compound, space group, system, method, remark, result
Ti2Al2WRu3, P4mm, -, rev-vdW-DF2, doubtful: it includes the strain energy of another functional's geometry, E_form -0.5 eV atom⁻¹
C6H8Br4Hg2N2, P-1, on the lattice of C6H8Cl4Hg2N2, r²SCAN+D3(BJ), -, theoretical VBM–CBM gap 2.4 eV